{"formula": "NbTi2Mo3", "sg": "#38", "xc": "PET-OMAD-S (machine-learned potential)", "formation energy [eV atom⁻¹]": -0.06}